Calculated properties

the transition state of the gas-phase ligand exchange SiBr4 + Ga(CH3)3 → SiBr3CH3 + Ga(CH3)2Br, singlet path / ωB97X-D3(BJ) / Si-Br distance (breaking bond): 2.29 Å / Si-Br Mayer bond order (breaking bond): 0.96 / Ga-C distance (breaking bond): 2.10 Å / Ga-C Mayer bond order (breaking bond): 0.61 / Si-C distance (forming bond): 2.38 Å / Si-C Mayer bond order (forming bond): 0.53